When V₃CrC₄ in P4/mmm is calculated with DFT (r2SCAN), the elastic constant C33 is 655.4 GPa, the elastic constant C44 is 194.0 GPa, the Poisson's ratio (Hill average) is 0.230, the longitudinal speed of sound in a polycrystal is 10.10 km/s, the transverse speed of sound in a polycrystal is 5.980 km/s and the elastic Debye temperature is 956.9 K.
We ran DFT (LDA) on SrMnIn₃ in Pm3̄m (ε_[001] = -1%, uniaxial) and found that its largest spin moment on one atom is 1.919 μB, its energy relative to the unstrained cell is 1.362 meV/atom and its uniaxial stress, positive in tension is -1.810 GPa.
We ran DFT (LDA) on Ta₃Cr₅ in Cmmm and found that its density of states within about 0.2 eV of the Fermi level is 0.699 states/eV per atom.
We ran r2SCAN+SOC on Cr2S2ClI in Pmm2 and found that its calculated band gap is 0.63 eV.
We ran rev-vdW-DF2 on CuAlOSe in P4/nmm (pressure: 1 GPa) and found that its volume is 13.6 Å³ per atom.
We ran PET-OMat-S+D3(BJ) (machine-learned potential) on Al4Ge4Te3S in Pm and found that its shear modulus (Hill average) is 17.69 GPa, its Young's modulus (Hill average) is 43.37 GPa and its Poisson's ratio (Hill average) is 0.226.
When RbMg₄As₃ in P4/mmm is calculated with DFT (LDA) (remark: doubtful), the electron effective mass is 0.44 electron masses.
We ran hybrid DFT (HSE06) on BaCaHgAs2 in Cmc21 and found that its formation energy is -1.06 eV per atom.